Computed values

We ran r²SCAN ΔSCF on r²SCAN+rVV10 geometries on an F atom (bonded to Si of the surface) of reacted NF3 (split into F2N (on Si) and F (on Si)) on H-capped Si(111) with H bonded 1:1 to the top-layer Si atoms (θ = 0.87 nm⁻²) (remark: not checked against measurements; other products may be lower) and found that its F 1s binding energy shift relative to F bonded to N in gas-phase NF3 is -4.37 eV, its initial-state contribution to the F 1s core-level shift relative to F bonded to N in gas-phase NF3 is -2.34 eV and its electronic relaxation part of the fluorine 1s XPS shift, referenced to F attached to N in NF3 vapour is -2.03 eV.
We ran HSE06 ΔSCF on r²SCAN+rVV10 geometries on an F atom (bonded to Hf, and to Hf of the surface; one of 3 alike) of intact adsorbed HfF4 on amorphous HfO2 with 6.7 OH per nm² (coverage 0.84 per nm²) (remark: not checked against measurements; one small patch, and a learned potential made the glass) and found that its F 1s binding energy shift relative to F bonded to Hf in gas-phase HfF4 is -3.30 eV.
When an F atom (bonded to C, and to Al of the surface) of intact adsorbed CH2F2 on OH-terminated amorphous Al2O3 (7.2 OH nm⁻²) (θ = 0.90 nm⁻²) is calculated with HSE06 ΔSCF on r²SCAN+rVV10 geometries (remark: not checked against measurements; one small patch, and a learned potential made the glass; the surface is metastable, as it has a lower form), the F 1s binding energy shift relative to F bonded to C in gas-phase CH2F2 is -0.16 eV.
We ran r²SCAN ΔSCF on r²SCAN+rVV10 geometries on an F atom (bonded to Ga) of intact adsorbed GaF3 on α-cristobalite SiO2(101) with 4.9 Q³ silanols/nm² (θ = 0.61 nm⁻²) (remark: not checked against measurements) and found that its F 1s binding energy shift relative to F bonded to Ga in gas-phase GaF3 is -1.88 eV, its initial-state contribution to the F 1s core-level shift relative to F bonded to Ga in gas-phase GaF3 is -1.23 eV and its electronic relaxation part of the fluorine 1s XPS shift, referenced to F attached to Ga in GaF3 vapour is -0.65 eV.
When an F atom (in C2H2F3O2; bonded to C; one of 3 alike) of reacted CF3COOH (turned into C2H2F3O2 (with H from the slab, on Ru)) on Ru(0001) fully covered with fcc-site H (θ = 0.99 nm⁻²) is calculated with PBEsol ΔSCF on r²SCAN+rVV10 geometries (remark: not checked against measurements; other products may be lower), the F 1s core-level shift (CLS) from F bound to C in gas-phase CF3COOH after conversion to the vacuum scale by adding the adsorbate-free surface's work function is -1.81 eV.